Simulation summary

| crystal | space group | theory | result |
|---|---|---|---|
| Mg4Pd4Si3 | C2/c, #15 | r2SCAN meta-GGA | DOS(EF) 0.22 per eV per atom |
| ZrNb4Mo | C2/m, #12 | r2SCAN meta-GGA | zirconium 4d density of states at the Fermi energy per eV per zirconium atom 0.90; niobium 4d density of states at the Fermi energy per eV per niobium atom 1.14; molybdenum 4d density of states at the Fermi energy per eV per molybdenum atom 0.70 |
| Ag2SnTe2S | Cmc21 | HSE06 hybrid DFT | calculated bandgap 0.59 eV |
| Mg2Ag7Sn2Bi | Cmmm, #65 | r2SCAN meta-GGA | principal component of the electric field gradient at the magnesium site 0.96 ×10²¹ V/m²; EFG asymmetry parameter η at the Mg site 0.34; magnitude of the Mg quadrupole coupling constant 4.61 MHz; highest pure quadrupole resonance frequency of magnesium 1.35 MHz; principal component of the electric field gradient at the tin site 5.85 ×10²¹ V/m²; EFG asymmetry parameter η at the Sn site 0.89 |
| CaIn3Sn | Cmcm, #63 | r2SCAN meta-GGA | principal component of the electric field gradient at the calcium site 0.86 ×10²¹ V/m²; EFG asymmetry parameter η at the Ca site 0.53; magnitude of the Ca quadrupole coupling constant 0.846 MHz; highest pure quadrupole resonance frequency of calcium 0.176 MHz; principal component of the electric field gradient at the tin site -7.07 ×10²¹ V/m²; EFG asymmetry parameter η at the Sn site 0.05 |
| Sr4NiRe2O12 | R-3m, #166 | HSE06 hybrid DFT | maximum absolute site-projected moment within Ni spheres 1.73 μB |
| NaTlUS3 | P21/m, #11 | r2SCAN+rVV10 | thallium 6s density of states at the Fermi energy per eV per thallium atom 0.002; thallium 6p density of states at the Fermi energy per eV per thallium atom 0.017; uranium 6d density of states at the Fermi energy per eV per uranium atom 0.11; uranium 5f density of states at the Fermi energy per eV per uranium atom 1.64; sulfur 3p density of states at the Fermi energy per eV per sulfur atom 0.039 |
| K2Ag2TeSe4 | C2/m | r2SCAN+rVV10 | absorption cross section per particle volume (C_abs/V) for a small sphere immersed in water, 400 to 700 nm 12 μm²/μm³; absorption cross section per particle volume (C_abs/V) for a small sphere immersed in water, 700 to 1350 nm 1.2 μm²/μm³ |